{"compound": "HfO2:Sr (Pca2₁, 6.25% cation-site substitution, 3.12% of O sites vacant for charge balance)", "system": "(111)-oriented film at +2% epitaxial strain, biaxial, one Hf30Sr2O62 special quasirandom structure, uniform switching through the t-phase", "method": "r²SCAN+rVV10", "remark": "not checked against measurements; the polar phase is strongly distorted; the tetragonal structure is distorted; the reversed state isn't stable", "kinetic barrier to reach the tetragonal polymorph [meV per formula unit]": 16.5}
{"compound": "ZrO2:La (Pca2₁, 6.25% cation-site substitution, 1.56% of O sites vacant for charge balance)", "system": "(111)-oriented film at -2% epitaxial strain, biaxial, one Zr30La2O63 special quasirandom structure, uniform switching through the t-phase", "method": "r²SCAN+rVV10", "remark": "not checked against measurements; the tetragonal structure is distorted; the reversed state isn't stable", "kinetic barrier to reach the tetragonal polymorph [meV per formula unit]": 7.8}
{"compound": "ZrO2:Tm (Pca2₁, 18.8% cation-site substitution, 4.69% of O sites vacant for charge balance)", "system": "stress-free, one Zr26Tm6O61 SQS, homogeneous ferroelectric reversal along the tetragonal-mediated path", "method": "HSE06 on r²SCAN+rVV10 geometries", "remark": "not checked against measurements; the polar phase is strongly distorted; the reversed state isn't stable", "kinetic barrier to reach the tetragonal polymorph [meV per formula unit]": 2.6}
{"compound": "orthorhombic Pca2_1 Hf0.5Zr0.5O2 with La and Gd on 6.25% and 6.25% of the cation sites and compensating V_O on 3.12% of the O sites", "system": "stress-free, one Hf14Zr14La2Gd2O62 SQS, homogeneous ferroelectric reversal along the tetragonal-mediated path", "method": "HSE06 on r²SCAN+rVV10 geometries", "remark": "not checked against measurements; the tetragonal structure is distorted; the reversed state isn't stable", "kinetic barrier to reach the tetragonal polymorph [meV per formula unit]": 22.8}
{"compound": "ZrO2:Gd (Pca2₁, 12.5% cation-site substitution, 3.12% of O sites vacant for charge balance)", "system": "(111)-oriented film at +2% epitaxial strain, biaxial, one Zr28Gd4O62 special quasirandom structure, uniform switching through the t-phase", "method": "r²SCAN+rVV10", "remark": "not checked against measurements; the polar phase is strongly distorted; a more distorted form of the stress-free polar phase is lower; the tetragonal structure is distorted; the reversed state isn't stable", "kinetic barrier to reach the tetragonal polymorph [meV per formula unit]": 1.5}